Computed values

crystal & functional & log10(k1/s⁻¹), forward step, T = 200 °C & log10(k1/s⁻¹), forward step, T = 300 °C & log10(k1/s⁻¹), forward step, T = 400 °C & log10(k_rev/s⁻¹) at 300 °C, per site at unit coverages & log10 of the reactive sticking probability at 300 °C \\
\hline
breakdown of CH2CO already adsorbed on iridium (100) into CH2* and CO* & harmonic transition-state theory on RPBE//rev-vdW-DF2 & 11.8 & 12.3 & 12.6 & 1.5 & 0.0 \\